Computed values

Calculations on B2InS6Sc (space group R-3, #148) with DFT (r2SCAN) yield a conduction-band effective mass of 0.80 m₀.

With PW91, we obtain for O8SiSn2Zr (space group P3m1, #156) (same cell size and shape as TiSn2SiO8) a conduction-band effective mass of 0.73 m₀.

With DFT (PBE), we obtain for Al2N6Sc3Y (space group Cm, #8) (-0.5% uniaxial strain parallel to [001]) a conduction-band effective mass of 0.30 m₀.

With DFT (PBE), we obtain for Pb2F2ClBr (space group P4mm) a conduction-band effective mass of 0.46 m₀.

With DFT (PBE), we obtain for GeHf2O6 (space group P-3m1, #164) a conduction-band effective mass of 0.74 m₀.

With PBE+D3(BJ), we obtain for CaCl4Hg (space group P-4m2, #115) a conduction-band effective mass of 0.37 m₀.

With TPSS, we obtain for La4O12Ti3 (space group R-3, #148) (remark: doubtful) a conduction-band effective mass of 1.93 m₀.

Calculations on O4SiSn (space group I-4, #82) ((110) biaxial strain, ε = +1%) with PBE+D3(BJ) yield a conduction-band effective mass of 0.61 m₀.